First-principles data

1. Ce(C$_{10}$H$_{12}$N$_2$O$_8$)(OH)²⁻ ion in water solution, roughly pentagonal bipyramidal, doublet, ligand bound by 2 amine N and 4 carboxyl O; ligand, in any protonation state: ethylenediaminetetraacetate: B3LYP-D4/C-PCM with no outer waters Ce–O(carboxy) bond length, shortest 2.470 Å, longest bond distance between Ce and a carboxyl O of the ligand 2.497 Å, shortest Ce–amine N bond distance 2.760 Å, longest ligand Ce–N(amino) bond distance 2.777 Å, Ce–OH distance 2.283 Å